Calculated properties

According to hybrid DFT (HSE06), an iron interstitial defect complexed with a boron substitutional in silicon (Si) (charge 0, spin 3/2, about C3v symmetry, nucleus: Si with 4 Si at 2.36 to 2.39 Å and 1 Fe at 2.81 Å, 2.81 Å from the atom with the most spin, mean of 3 alike) (remark: the isotropic part lacks core polarization) has a ²⁹Si A-tensor principal component of least magnitude of -5.01 MHz, a ²⁹Si principal hyperfine coupling constant (intermediate in magnitude) of -6.98 MHz and a ²⁹Si A-tensor eigenvalue of greatest magnitude of -8.01 MHz.